DFT results

We ran optB88-vdW//rev-vdW-DF2 on the reaction Al(C2H5)Cl* → AlCl* + C2H5* on Al-terminated γ-TiAl(110) (remark: the same calculation in rev-vdW-DF2 missed its lab check) and found that its activation energy from the adsorbed reactant is 0.38 eV.
We ran PBE0-D3(BJ)//ωB97X-D3(BJ) on the gas-phase dissociative electron attachment e⁻ + GaH3(NH3) → GaH2(NH3) + H⁻ (remark: not checked against measurements) and found that its thermodynamic threshold (T = 0 K) is 2.82 eV.
We ran PBEsol ΔSCF on r2SCAN+rVV10 geometries on a C atom (in C10H9Ru; bonded to H, 2 C and Ru, and to Ru of the surface) of the adsorbed product of the step RuCp2 → C10H9Ru* + H* (RuCp2 dissociates at a C-H bond of a ring) on O(2×2)/Ru(0001) surface with hcp-site O at 1/4 ML coverage (coverage = 0.99/nm2) (remark: not checked against measurements; the product may have lower forms) and found that its C 1s core-level shift (CLS) referenced to C with one H, 2 C and one Ru as neighbors in the free ruthenocene molecule, with the adsorbate-free substrate's work function added is -0.45 eV.
When Li-V co-doped wurtzite AlN with 4.17% Li and 4.17% V on the cation sites (zero pressure, one Al44Li2V2N48 SQS) is calculated with GGA-PBEsol (remark: the same calculation in r2SCAN+rVV10 missed its lab check), the ion-clamped dielectric constant perpendicular to c is 4.98 and the optical dielectric constant along the c-axis is 5.32.
When the jump of one solute Fe atom into a neighboring Ir vacancy in Ir [No. 225] (d = 2.72 Å, Δ(x, y, z) = (0, 0.5, 0.5) in fractional coordinates) is calculated with RPBE (remark: not checked against measurements), the migration barrier is 1.25 eV.
When Ga on Al's site at the inversion domain boundary of the type IDB* on (10-10) in AlN [P63mc] (charge 0) is calculated with PBEsol on r2SCAN geometries (remark: not checked against measurements), the segregation energy at the site closest to the fault plane (negative = bound) is 0.042 eV and the minimum segregation energy among sites near the fault, negative if attractive is -0.001 eV.
When the initial uptake of bis(2,4-dimethylpentadienyl)ruthenium with no inhibitor on amorphous Si3N4 with 4.3 NH2/nm² and 4.3 NH/nm² vs amorphous SiO2 with 4.1 OH/nm² (precursor pressure at the surface 10 Pa) is calculated with transition-state theory on ωB97M-V//r2SCAN+rVV10 (no better than guessing on published processes) (remark: r2SCAN+rVV10 missed its lab check on sticking probabilities; first steps on ideal surfaces, not a film's selectivity; one patch of a glass that a learned potential made; the slab has a lower form; this approach missed its lab check on selectivity; uptake on SiO2 is rough), the decadic logarithm of the uptake rate ratio r(Si3N4)/r(SiO2) at 250 °C is -3.8 and the decadic logarithm of the uptake rate ratio r(Si3N4)/r(SiO2) at 350 °C is -3.3.
We ran rev-vdW-DF2 on adsorbed SiHI2 on Si-terminated CoSi2(111) carrying 6.3 pre-adsorbed I per nm² (surface cell area 1.12 nm²) and found that its net QTAIM charge on the adsorbate is -0.25 e, its work function change upon adsorption, ΔΦ is 0.48 eV and its harmonic ν_max of the adsorbate is 2159 1/cm.
When Zn-Ti co-doped wurtzite GaN with 12.5% Zn and 12.5% Ti on the cation sites (zero pressure, one Ga36Zn6Ti6N48 SQS) is calculated with HSE (remark: not checked against measurements), the kt2 (electromechanical coupling) is 2.2 %.
When an isolated slab with 5 metal-atom layers built from bulk ferroelectric Pca21 Hf0.5Zr0.5O2 in the (111) orientation (c is the polar axis, cation planes alternate between Hf and Zr, added ion pairs (H⁺ on the negative surface, OH⁻ on the positive), 3 per 1×2 cell of 91 Å²) is calculated with r2SCAN+rVV10 (remark: not checked against measurements; sensitive to the arrangement of H; the k-mesh can miss a band edge), the ionization energy at the positive polar face is 6.36 eV, the ionization energy of the negative polar surface is 5.56 eV, the electron affinity χ of the positively poled surface is 2.44 eV, the depth of the conduction band minimum below the vacuum level of the negative polar face is 1.65 eV and the calculated energy band gap (counting any surface states) is 3.9 eV.
We ran HSE06 on r2SCAN geometries on a Ga atom (neighbours O at 1.83, 1.84 and 1.86 Å; nearest metal In at 3.04 Å; 1.63 Å from the defect) with the most spin in its sphere at an O vacancy (charge +1; the missing O was bonded to 2 Ga and 1 Zn; nearest metals Ga at 1.6 Å, Ga at 1.9 Å, Zn at 2.1 Å, Zn at 3.0 Å and In at 3.2 Å) in a-InGaZnO (In:Ga:Zn = 2:1:2) (remark: a learned potential made the glass; this form is never the stable one in HSE06) and found that its Ns↑ − Ns↓ in the atom's PAW sphere is 0.052 electrons, its p contribution to the atom's net spin in its projector augmented-wave (PAW) sphere is 0.078 electrons and its d-orbital spin population in the atom's PAW sphere is 0.014 electrons.
We ran DD-PBE0 on interstitial O in amorphous In-Ga oxide (In:Ga = 1:5) (at a site where it rests at charge 0 as a peroxide ion, with O bonded to Ga at 1.94 Å, Ga at 1.95 Å, and O bonded to Ga at 1.94 Å, Fermi level at the conduction band minimum, against ½O2) (remark: a learned potential made the glass; not checked against measurements, and a related check on crystals missed; one site in one model) and found that its E^f (q = 0) is 1.15 eV.